{"formula": "ordered NaTa₀.₅Nb₀.₅O₃", "sg": "R3, rhombohedral", "xc": "r2SCAN+D3(BJ)", "mean electron effective mass [electron masses]": 2.78}